crystal  space group  case  method  remark  result
the aqueous cleavage of the Si-N bond of Si(NHSiH3)(OSiH3)(OH)-NHSiH3 (a cluster model of silicon oxynitride) by acid hydrolysis with H3O⁺  -  3 further explicit waters, etchant at 1 mol/L, associative path  r²SCAN-D4/SMD//B3LYP-D4  this method missed its lab check; ωB97M-V's Si-N barriers are far below those from measured etch rates  Gibbs energy of activation at 25 °C taken as the largest increase from the reactants or any preceding minimum 50.6 kJ/mol; log₁₀(k_TST/s⁻¹) per bond (25 °C, [etchant] = 1 M) 3.9
the gas-phase dissociation IrS⁺ → Ir + S⁺  -  -  ωB97M-V//ωB97X-D3(BJ)  not checked against measurements; includes a large, rough spin-orbit shift  energy change on dissociation at 0 K 5.67 eV
diamond-cubic Ge  Fd-3m  Zn on Ge's site  DFT-r2SCAN  -  Q_Bader(Zn), q = -1 0.22 e; Q_Bader(Zn), q = -2 0.21 e
HfSiO4-covered Si(001)  -  O atom (bonded to 2 Si at 1.64 to 1.65 Å with an angle of 141°; 4.1 Å from the defect's centre; 0.1 Å into the Si from the interface) at a Si dangling bond (backed by three Si) (charge 0; spin moment 1 μB; 0.7 Å into the Si from the interface) in a stack  r²SCAN ΔSCF on HSE06 geometries  atoms' shifts narrowly missed their lab check; one small model of the interface; the mean of any spin-split line  ΔBE (O 1s, same atom, with defect minus without) 0.01 eV
wurtzite-type AlN with gallium substituted on 4.17% and lanthanum on 4.17% of the cation sites  -  zero stress, one Al44Ga2La2N48 special quasirandom structure (SQS)  DFT-PBEsol  the same calculation in r2SCAN+rVV10 missed its lab check  high-frequency dielectric constant perpendicular to the c axis 4.88; ε∞ (E ∥ c) 5.06
tetragonal CaGe2Rh2  I4/mmm  after r2SCAN structural relaxation  HSE06 + Boltzmann transport with a constant relaxation time  the same calculation in r2SCAN missed its lab check on Hall coefficients for a constant mean free path; the mean Hall coefficient's sign depends on the scattering that is assumed  normal Hall coefficient at 295 K (low field along a, negative for n-type conduction) 3.75 ×10⁻¹⁰ m³/C; ordinary Hall coefficient R_0 in the low-field limit (T = 295 K, H ∥ c, negative for electrons) -0.839 ×10⁻¹⁰ m³/C; directionally averaged low-field Hall coefficient R_0 at T = 295 K 2.22 ×10⁻¹⁰ m³/C
elementary step Ti(CH3C(CH2)CH3)Br3* → TiBr3* + CH3C(CH2)CH3* over γ-TiAl(110) with Al termination  -  -  RPBE//rev-vdW-DF2  may include the slab's own magnetism; the barrier may be far too high, as the path may not begin at the reactant's lowest pose; no saddle, as the path falls straight to the products; the top lies below the separated reactants or products  E_max(proposed path) − E(adsorbed reactant) -0.24 eV
PtGe2  Pnnm  r2SCAN structure, axes c < a < b  r²SCAN + spin-orbit coupling + Boltzmann transport with a constant mean free path  the same calculation in r2SCAN missed its lab check  normal Hall coefficient at 295 K (low field along a, negative for n-type conduction) 10.7 ×10⁻¹⁰ m³/C; ordinary low-field Hall coefficient R_H for B ∥ b at 295 K (negative for electrons) 3.65 ×10⁻¹⁰ m³/C; ordinary Hall coefficient R_0 in the low-field limit (T = 295 K, H ∥ c, negative for electrons) 6.08 ×10⁻¹⁰ m³/C; directionally averaged low-field Hall coefficient R_0 at T = 295 K 6.82 ×10⁻¹⁰ m³/C
polar orthorhombic (Pca21) Hf0.5Zr0.5O2 with La on 6.25% of the cation sites and compensating vacancies on 1.56% of the O sites  -  coherent with the (001) plane of the polar phase at -1% biaxial strain, in its own most stable orientation, one SQS supercell (Hf15Zr15La2O63)  DFT-r2SCAN  not checked against measurements  relative energy (polar Pca2_1 film = 0) 0.0 meV per formula unit
zinc-blende SiGe  F-43m  vacancy of Ge next to a vacancy of Si, an ordered alloy, charge -1, spin 1/2, about C1 symmetry, nucleus: Si with 4 Ge at 2.39 to 2.42 Å, 2.39 Å from the atom with the most spin  DD-PBE0 on HSE06 geometries  the ground state is unsure; sensitive to the k-mesh  ∫(ρ↑ − ρ↓) dV over the atom's Voronoi cell 0.039 electrons
zinc-blende InP  F-43m  Pd on In's site  G₀W₀@r²SCAN + r²SCAN+rVV10 relaxation energies  less sure for a partly filled d or f shell; not converged with the cell's size; not checked against measurements  donor level (+/0) above E_v 0.34 eV
rock salt ZnO with Mg on 50% of the cation sites  -  stress-free, one quasi-random Zn24Mg24O48 cell  HSE06 on r²SCAN+rVV10 geometries  this method missed its lab check  calculated electronic band gap (counting any defect levels) 4.0 eV
OSG (SiCOH) with one methyl group per three Si atoms (modeled as Si30C10O55H30)  -  reaction Si-CH3 + H2O → Si-OH + CH4 of one molecule with one Si-CH3 bond, at one 1.83 Å bond picked as typical, with the attacked Si bonded to O at 1.61, O at 1.62, O at 1.64 and C at 1.83 Å, and the leaving C to 3 H and 1 Si at angles of 110°, 111° and 112° to the bond  r²SCAN+rVV10  this method missed its lab check on reaction energies; the glass is a bond-switching model  reaction energy ΔE (from the isolated molecule and bare glass, byproduct released as gas, negative if favorable) -1.15 eV
P-4m2 phase of Si3Ge with gallium substituted for 2.08% of its silicon atoms (7.5×10²⁰ dopants per cm³)  -  ordered alloy, periodic array of neutral dopants, site beside 2 Si and 2 Ge, at the undoped r2SCAN lattice, site symmetry mm2, no spin-orbit coupling  LAK on r²SCAN geometries  the same calculation in HSE06 missed its lab check; another form is close in energy, and other methods may prefer it  optical m* for p-type carriers 0.363 m0; bare plasma frequency ω_p 1.69 eV
C2H6/Ru(10-11)  -  -  r²SCAN+rVV10//rev-vdW-DF2  the same calculation in rev-vdW-DF2 missed its lab check  E_ads (negative if bound) -0.48 eV; formation energy relative to CH4(g) and H2(g) 0.32 eV
aluminum nitride (AlN)  -  pair made of a silicon substitutional on aluminum and an aluminum vacancy, charge-state-specific ground-state geometry  DFT-HSE06  not checked against measurements  minimum principal component of the elastic dipole tensor for q = 0 (positive = expansive) -1.3 eV; middle principal value of the elastic dipole tensor P_ij at q = 0 (positive = expands the crystal) -0.1 eV; elastic dipole tensor, max. principal value (q = 0, > 0 for expansion) 3.2 eV
reaction 1.321 NbSi2(s) + NbF5(g) → 0.4643 Nb5Si3(s) + 5/4 SiF4(g)  -  -  r²SCAN+rVV10//rev-vdW-DF2  this method missed its lab check, putting depositions too far uphill  ΔE_elec of reaction -2.28 eV; reaction free energy ΔG(T = 200 °C, p_i = 1 bar for each gas) -2.26 eV; reaction free energy ΔG(T = 300 °C, p_i = 1 bar for each gas) -2.26 eV; reaction free energy ΔG(T = 400 °C, p_i = 1 bar for each gas) -2.26 eV
clean Si(001)-2×1  -  reaction BH3(g) → BH2* + H* (dissociative adsorption; BH2 goes to the Sb atom and H to the Si atom) at the two atoms of one dimer (bare Si and bare Sb), 2.36 nm² cell  HSE06-D3(BJ)//r²SCAN+rVV10  not checked against measurements; the adsorbed state is at another site  E_ads before reaction (negative = bound) -2.20 eV
β-Si3N4(0001) surface terminated with 6.0 NH2 and 6.0 NH per nm²  -  band of the rock of NH2 bonded to Si (one mode per cell) at the reacting site before the step N-MoCl4* + NH3 → N-MoCl3(NH2)* + HCl (earlier: MoCl5 binds at N-H and loses Cl as HCl; one surface proton had also moved), simulation cell of 1.5 nm²  DFT-PBEsol  such values missed their lab check in r2SCAN+rVV10; less sure, as it couples to atoms that were held  ν̃_harm 869 cm-1
monoclinic hafnia  P2_1/c  pair made of a silicon substitutional on hafnium and a tin substitutional on hafnium, charge +1, C1 symmetry, local vibrational mode: the highest of 3, mainly a stretch of O-Si  DFT-r2SCAN  its lab check passed, but had no case like this  ν_harm 916 cm-1; wavenumber ν̃ in the harmonic approximation (Si-30 replacing Si-28 on the defect's Si site) 907 cm-1
alpha-aluminum oxide  R-3c  antimony substitutional on aluminum, charge -1, spin 1/2, about C3 symmetry, nucleus: Al with 6 O at 1.90 to 1.94 Å, 3.13 Å from the atom with the most spin  DFT-HSE06  -  aluminum-27 nuclear quadrupole coupling eQV_zz/h 1.90 MHz; η 0.00; ∫(ρ↑ − ρ↓) dV over the atom's Voronoi cell 0.000 electrons; N_s↑ − N_s↓ in the atom's PAW sphere -0.001 electrons; p-orbital spin population in the atom's PAW sphere -0.001 electrons; d-orbital spin population in the atom's PAW sphere -0.001 electrons
Ni  Fm-3m  N migration by the interstitial mechanism, path: the lowest for long-range travel  DFT-PBEsol  the same calculation in RPBE missed its lab check  lowest principal value of the elastic dipole difference, saddle point minus orientation-averaged ground state (positive = expansive) -6.2 eV; intermediate principal value of the saddle-point elastic dipole tensor relative to the orientation-averaged ground state (positive = expansive) 7.0 eV; largest principal value of the saddle-point elastic dipole tensor relative to the orientationally averaged ground-state dipole tensor (positive for lattice expansion) 7.0 eV
distorted, bare (100) slab of cubic TaN  -  F atom (bonded to Ta of the surface; one of 2 alike) of reacted F2 (split into 2 × F (on Ta)), coverage = 0.65/nm2  r²SCAN on r²SCAN+rVV10 geometries  the thin slab distorts; the surface is metastable, as it has a lower form; other products may be lower  ground-state q_Bader(F) -0.68 e; q_Bader(F) with the core hole (hole charge included) 0.01 e; Bader electron gain ΔN of the adsorbate in response to core ionization (overestimates the transferred charge) 0.34
loss of Cl⁻ from AlCl(OH2) on gas-phase electron attachment to leave neutral Al(OH2)  -  -  r²SCAN-D4//ωB97X-D3(BJ)  not checked against measurements; a structure keeps a stray imaginary mode  0 K thermochemical threshold energy 1.55 eV